Computed values

1. α-GaN, Os_Ga, charge 0, spin 1/2, about Cs symmetry, nucleus: Os with 4 N at 1.98 to 2.07 Å, part of the defect and with the most spin: HSE06 hybrid DFT (remark: transition-metal guests' couplings missed their lab check; much of the isotropic part may be the PAW potential's error; the PAW potential made test molecules' isotropic parts too large; the orbital term is left out, and may be large; the isotropic part lacks core polarization; in a test radical the isotropic part was over 25% off the all-electron value) isotropic ¹⁸⁹Os hyperfine coupling a 11.4 MHz
2. rock-salt MgO, Os_Mg, charge +3, spin 3/2, about Oh symmetry, nucleus: Os with 6 O at 1.96 to 1.97 Å, part of the defect and with the most spin: DD-PBE0 on HSE06 geometries (remark: transition-metal guests' couplings missed their lab check; much of the isotropic part may be the PAW potential's error; the PAW potential made test molecules' isotropic parts too large; the orbital term is left out, and may be large; the isotropic part lacks core polarization) isotropic ¹⁸⁹Os hyperfine coupling a -394 MHz